First-principles data

4H-SiC (space group P63mc), O on C's site next to Ti on Si's site, in its lowest form at each charge by HSE06 (remark: not checked against measurements) => relaxation volume in charge state +1 with the Fermi level at the valence band maximum 3.9 Å^3, relaxation volume of the defect with charge +1, electron chemical potential at the CBM 4.3 Å^3, rate of change of the formation energy with equibiaxial tensile strain in (001), charge +1, Fermi level at the top of the valence band -216 meV/%, strain derivative of the defect formation energy for uniaxial stress along [100] (tensile strain positive), charge state +1, EF at the VBM, minimum over defect orientations -98 meV/%, max ∂E_form/∂ε for [100] uniaxial stress, tension positive, maximum taken over orientations, charge state q = +1, εF = VBM -60 meV/%